4H-carborundum, Sb on the C site, 4H, hex. C site, net charge +1, 1E+20 defects/cc, excl. free-carrier scattering, orientation avg.
functional: HSE06 (partly with r2SCAN force constants) + T-matrix and Boltzmann transport
remark: the same calculation in r2SCAN missed its lab check on dopants that give free carriers; the defect's scattering is probably a little low; from a small supercell, whose images affect the defect strongly
lattice thermal conductivity at 300 K with defect scattering from force-constant changes only: 305 W m-1 K-1